initially clean Cu(111) after adsorption of 4.6 H atoms per nm², reaction 1/2 H2(g) → H(surface), 0.66 nm² surface cell; rev-vdW-DF2//r²SCAN+rVV10 (remark: r2SCAN+rVV10 missed its lab check); mean differential reaction energy over the range from zero to this coverage: -0.21 eV; interval-averaged reaction energy (coverage from 1.5/nm² to the current coverage): -0.21 eV